DFT results

## hydroxylated α-cristobalite SiO₂(101) (single silanols, 4.9 OH/nm²), O atom (in C3H9O3Si; bonded to O and C; accepting an H bond from O) of the adsorbed product of the step O-SiMe3* + O3 → O-SiMe2(OOOMe)* (earlier: SiMe3(NMe2) binds at O-H and loses NMe2 as HNMe2), at a coverage of 0.61/nm²
r2SCAN on r2SCAN+rVV10 geometries results
remark: the product may have lower forms
atoms-in-molecules (AIM) charge on O in the ground state: -0.58 e

## hydroxylated α-Al₂O₃(0001) surface with 15.3 bridging OH groups per nm², surface O atom (bonded to H and Al, and to Sn of the adsorbate; donating 2 H bonds to O; 0.4 Å above the adsorbate-free surface's top heavy atom) beside intact adsorbed SnBr4, at a coverage of 0.73/nm²
r2SCAN on r2SCAN+rVV10 geometries results
remark: a bond of the surface opens
atoms-in-molecules (AIM) charge on O in the ground state: -1.39 e
Bader atomic charge q(O) in the core-hole final state, hole charge counted: -0.92 e

## hydroxylated monoclinic HfO2(-111), with 2.3 terminal OH and 2.3 bridging OH per nm², surface O atom (bonded to 3 Hf, and to Hf of the adsorbate; 1.3 Å below the adsorbate-free surface's top heavy atom) beside reacted HfCl4 (split into Cl3Hf (on Hf and O) and Cl (on Hf)), coverage 0.76 per nm²
r2SCAN on r2SCAN+rVV10 geometries results
remark: other products may be lower
atoms-in-molecules (AIM) charge on O in the ground state: -1.36 e
Bader atomic charge q(O) in the core-hole final state, hole charge counted: -0.83 e

## bare amorphous InGaZnO₄ substrate, surface O atom (bonded to Ga and In, and to Ga of the adsorbate; 0.3 Å below the adsorbate-free surface's top heavy atom) beside intact adsorbed GaCl3, at a coverage of 0.86/nm²
r2SCAN on r2SCAN+rVV10 geometries results
remark: one small patch, and a learned potential made the glass; partly dissociated, with a bond stretched by over 18%
atoms-in-molecules (AIM) charge on O in the ground state: -1.25 e
Bader atomic charge q(O) in the core-hole final state, hole charge counted: -0.77 e